Computed values

Calculations on the indium antimonide In7Sb2 in P-31m with r2SCAN yield a formation energy of 0.07 eV per atom.
With LDA, we obtain for the Sr-Sc compound Sr2Sc in I4/mmm (remark: doubtful: it includes the strain energy of another functional's geometry) a formation energy of 0.29 eV per atom.
Calculations on the cesium rubidium sulfide CsRbS in R-3m with r2SCAN yield a formation energy of -1.22 eV per atom.
With RPA@r2SCAN, we obtain for AsP3 in P-3m1 a formation energy of 0.04 eV per atom.